| compound | symmetry | theory | remark | energy to give off H2 [eV per molecule] |
|---|---|---|---|---|
| alpha-LiAlH4 | P21/c | r²SCANh | the crystal is unstable | 0.09 |
| MgAlH5 | P2_1/c, monoclinic | r²SCANh | the crystal is unstable | 0.12 |